First-principles data

r²SCAN gives TaRhAu2 intermetallic (Pmma) a real part ε_1 of the complex permittivity for 633 nm light of 5.2 and an imaginary part of the dielectric function at 633 nm of 22.

r²SCAN predicts that CuMnPtS4 (Imma) has an electric field gradient V_zz at Cu of -2.01 ×10²¹ V/m², an electric field gradient asymmetry η at the copper nucleus of 0.39, a magnitude of the Cu quadrupole coupling constant of 10.7 MHz, a highest ν_NQR(Cu) of 5.47 MHz, an electric field gradient V_zz at Mn of -1.33 ×10²¹ V/m² and an electric field gradient asymmetry η at the manganese nucleus of 0.63.

r²SCAN gives calcium zinc germanide (Ca5Zn4Ge) (P4/mmm) (remark: metallic, and in good metals electrons carry most of the heat) a bulk-to-shear modulus ratio of 1.65, a speed of longitudinal sound waves of 4.38 km/s, a transverse speed of sound of 2.54 km/s, an average speed of sound of 2.82 km/s, a Debye temperature T_D of 290 K and a minimum phonon thermal conductivity of 0.63 W/(m K).

r²SCAN predicts that Eu2CaSbO6 (P2_1/c) has a number of electrons in occupied 5d states per Eu atom of 1.0, a DOS-weighted average of E − E_F over occupied Eu 5d states of -4.27 eV, a number of electrons in occupied 4f states per Eu atom of 6.4, a DOS-weighted average of E − E_F over occupied Eu 4f states of -0.70 eV, a number of electrons in occupied 5s states per Sb atom of 0.6 and a DOS-weighted average of E − E_F over occupied Sb 5s states of -9.32 eV.

r²SCAN gives LiAcIr2Ga2 intermetallic (P-3m1) an Im ε_inter at ħω = 0.5 eV of 44, an Im ε_inter at ħω = 0.75 eV of 36, an Im ε_inter at ħω = 1 eV of 36, an Im ε_inter at ħω = 1.25 eV of 31, an Im ε_inter at ħω = 1.5 eV of 27 and an Im ε_inter at ħω = 2 eV of 22.

r²SCAN predicts that Y4P2SeS (P2/m) has a DOS(E_F) of 0.33 per eV per atom.

r²SCAN gives Sc2HfIr9 intermetallic (P4/mmm) a DOS(E_F) of 1.04 per eV per atom.

r²SCAN predicts that CaLa4Mg5 intermetallic (P4/mmm) has a shear modulus of 19.4 GPa, a modulus of elasticity of 48.3 GPa, a ν of 0.25, a crystallographic density D_x of 3.77 g cm⁻³, a bulk modulus −V(∂P/∂V) of 31.5 GPa and a universal elastic anisotropy (A_U) of 2.7.

r2SCAN+rVV10 gives C8H24O12Si8 (R-3) an electron band mass of 0.58 m_0.

r²SCAN predicts that Nb10Mo (C2/m) has an Im ε_inter at ħω = 3 eV of 19 and an Im ε_inter at ħω = 5 eV of 20.

r²SCAN gives PtAuGa2 intermetallic (C2/m) a ratio of absorption cross-section to particle volume for a small sphere suspended in water at wavelengths of 400 to 700 nm of 17 μm²/μm³ and a ratio of absorption cross-section to particle volume for a small sphere suspended in water at wavelengths of 700 to 1350 nm of 6.7 μm²/μm³.

r2SCAN shifted to the HSE06 gap gives NaInC2O6 (R-3) a long-wavelength refractive index of 1.66, an electronic part of the relative permittivity (ε_el) of 2.75, a refractive index at 589 nm of 1.68, an optical anisotropy Δn in the long-wavelength limit of 0.196, a Δn(589 nm) of 0.207 and a ν_d of 55.

r²SCAN gives WNi2Rh intermetallic (Pmmn) an Im ε_inter at ħω = 0.5 eV of 50, an Im ε_inter at ħω = 0.75 eV of 46, an Im ε_inter at ħω = 1 eV of 39, an Im ε_inter at ħω = 1.25 eV of 42, an Im ε_inter at ħω = 1.5 eV of 42 and an Im ε_inter at ħω = 2 eV of 44.

r²SCAN predicts that Co2Rh3Ir4 intermetallic (C2/m) has an electric field gradient V_zz at Co of -2.23 ×10²¹ V/m², an electric field gradient asymmetry η at the cobalt nucleus of 0.76, a magnitude of the Co quadrupole coupling constant of 22.6 MHz and a highest ν_NQR(Co) of 4.55 MHz.

r²SCAN gives barium cobalt phosphide (BaCo8P4) (I4/m) an elastic modulus c11 of 262 GPa, an elastic modulus c12 of 99.8 GPa, an elastic modulus c13 of 98.6 GPa, an elastic modulus c33 of 247 GPa, an elastic modulus c44 of 103 GPa and an elastic modulus c66 of 56.6 GPa.

r²SCAN gives magnesium ruthenium aluminum boride (Mg2Ru5AlB2) (P4/mbm) a plasma energy of 4.77 eV, a v_F,rms of 4.05 ×10⁵ m/s, an interconnect figure of merit ρλ of 10.4 ×10⁻¹⁶ Ω m², a lowest free-carrier plasma energy of 3.34 eV, a plasma frequency along the direction where it is highest of 6.78 eV and a ρλ along the most favorable axis of 5.31 ×10⁻¹⁶ Ω m².